Calculated properties

Sn4Ag3MgBa2 in #115 | r²SCAN | computed band gap 0.00 eV